Formula  Space group  System  Theory  Remark  Result  expt.
CdMoIr2  P4/mmm  -  HSE  without LO-TO splitting  ω_max(Γ) 260 cm-1  -
ordered In₀.₈₇₅Ga₀.₁₂₅Se₀.₆₂₅S₀.₃₇₅  P3m1  at 1.5 GPa  HSE06+D3  -  computed direct gap E_g,dir 1.207 eV  -
In2 Mg2 O5  P6₃/mmc  -  GGA-PBEsol  -  lowest Γ-point phonon frequency excluding acoustic modes (imaginary reported as negative) 39.07 cm-1  -
Hf1 S6 V1 Zr1  Cm  spins alternating (110) planes  r²SCAN+D3(BJ)  -  maximum spin magnetic moment on a single atom 0.999 μB; relative energy vs. FM start 23.07 meV per V atom  -
Cu1 Ge2 Mn1 Sr1  F222  F222 order  r²SCAN  not the ground state  net magnetization 0.80 μB per atom  -
Au4 Ga3 La1  P4/mmm  -  PET-OMAD-S (machine-learned potential)  -  volume 19.6 A^3/atom  -
Au5 Mg3 Pd1 Zn3  Imm2  +0.5% uniaxial strain along [100]  GGA-PBEsol  -  volume 15.9 A^3/atom  -
ordered Fe₃Ga₀.₅In₀.₅  P4/mmm  -  SevenNet-0 (machine-learned potential)  -  C44 82.96 GPa; Poisson's ratio ν_H in the Hill approximation 0.354  -
TaPdCuIn  F-43m  -  LDA (VWN)  -  electronic density of states near the Fermi level (within about 0.2 eV) 0.500 states/eV per atom; ⟨v_F⟩ 4.348 10⁵ m/s  -
ordered Hg₀.₃₇₅Zn₀.₆₂₅S₀.₇₅Te₀.₂₅  P3m1  -  Stillinger-Weber (force field)  -  C44 24.00 GPa; Poisson's ratio ν_H in the Hill approximation 0.345; longitudinal acoustic velocity (polycrystalline average) 4.670 km/s; transverse sound velocity v_t of the polycrystalline aggregate 2.272 km/s; Debye temperature derived from elastic moduli 263.9 K  -
O6 Pb2 Sn1 Ti1  R3m  -  SevenNet-l3i5 (machine-learned potential)  -  lowest Γ-point phonon frequency excluding acoustic modes (imaginary reported as negative) -73.57 cm-1  -
ordered Ga₀.₈Al₀.₂As₀.₂P₀.₈  Imm2  +2.25% shear strain between [100] and [010]  r²SCAN  -  direction-averaged hole mass m_h (harmonic mean) 0.250 m_0; strain energy 1.251 meV atom⁻¹; shear stress 0.865 GPa  -
ordered PbMg₀.₅Cd₀.₅SnSe₃  C2  -1% biaxial strain in the (010) plane  GGA-PBEsol  -  volume 25.1 A^3/atom  -
C1 O2  R3̄c  at 1 GPa  r²SCAN  -  strong-absorption onset (α = 10 μm⁻¹) 8.524 eV; reflectivity R(λ = 589 nm) 4.444 %; refractive index at a wavelength of 589 nm 1.534; extinction coefficient k at 589 nm 0.000; refractive index at a wavelength of 193 nm 1.746; extinction coefficient k at 193 nm 0.000  C1 O2 (cubic) at ambient pressure: refractive index 1.4 (at 589 nm, solid C1 O2)
Co3 Ir2 Rh1  Pmm2  -  DFT-LDA  doubtful: it includes the strain energy of another functional's geometry  E_form 0.10 eV per atom  -
Hf2ZrCo3  P4/mmm  -  r²SCAN  doubtful  net magnetization 0.49 μB per atom  -